decomposition of surface-bound Ir(CH$_2$CHCH$_2$)$_3$ to surface-bound Ir(CH$_2$CHCH$_2$)$_2$(CH$_2$CCH$_2$) and H on Ir(111) with 3.1 coadsorbed CH$_2$CHCH$_2$ per nm², slab cell with a surface area of 1.61 nm² by r2SCAN+rVV10//rev-vdW-DF2 (remark: the same calculation in rev-vdW-DF2 missed its lab check on clean surfaces' barriers; it binds differently on the clean surface) => TS energy shift, covered minus clean surface, gas-referenced 0.82 eV
step H$_2$O$_2$* → OOH* + H* on hfac-precovered Rh(111) (1.3 hfac/nm²), 1.57 nm² cell, hfac: hexafluoroacetylacetonate by rev-vdW-DF2 (remark: this method missed its lab check on clean surfaces' barriers; only an estimate, as no saddle converged; a reactant or product has no intact minimum; the clean surface's value is doubtful; the clean surface's cell may differ in width) => TS energy shift, covered minus clean surface, gas-referenced 0.04 eV
reaction Pt(CH3)3(Cp)* → Pt(CH3)3* + (Cp)* on Si-terminated PtSi(011) (axes b < a < c) precovered with 3.8 CH3 per nm², slab cell with a surface area of 1.58 nm² by rev-vdW-DF2 (remark: this method missed its lab check on clean surfaces' barriers; the barrier may be too high, as the path starts above the reactants' lowest state; the saddle has no imaginary mode on a rigid slab; the clean surface's value is doubtful; it binds differently on the clean surface; further bonds break past the saddle) => TS energy shift, covered minus clean surface, gas-referenced -0.36 eV
the reaction TiCpCl3* → Ti(cyclo[CCHCHCHCH])Cl3* + H* on Al-terminated Al3Ti(110) precovered with 2.9 CH3CH(CH2)CH3 per nm², 1.4 nm² cell by optB88-vdW//rev-vdW-DF2 (remark: the same calculation in rev-vdW-DF2 missed its lab check on clean surfaces' barriers; the layer rearranges into a higher form than its reference, and a lower one may exist; the search may have missed a lower arrangement of the layer) => TS energy shift, covered minus clean surface, gas-referenced 0.05 eV